Compound	Space group	System	Method	V/N [Å^3/atom]
rhombohedral SnSi$_3$O$_6$	R3, rhombohedral	R3 atomic arrangement with 54% mixed pairs	r2SCAN+rVV10	11.9
Pu2Co	P-62m	+1.2% biaxial strain in the (0001) plane	DFT-PBEsol	19.3
Cr7Ge	Pm-3	-	DFT-r2SCAN	11.7
tetragonal Zr$_5$NiZn$_4$	P4/mmm, tetragonal	+1.6% (001) biaxial strain	DFT-PBEsol	17.5